First-principles data

As measured, Pt (cubic, Fm-3m) has a density of 21450 kg/m³ (293 K). As measured, Pt (fcc, Fm-3m) has a cohesive energy of 564 kJ/mol, or 5.85 eV per atom. We ran r2SCAN+rVV10 on fcc platinum (no spin) and found that its calculated density is 21.43 g cm⁻³ and its cohesive energy (E_coh) is 6.12 eV/atom.

When Ca5Pt2As in I4/mcm is calculated with r2SCAN, the calculated density is 5.34 g cm⁻³, the energy relative to competing phases is 41 meV per atom, the cohesive energy (E_coh) is 4.06 eV/atom and the total DOS at the Fermi energy is 0.37 per eV per atom.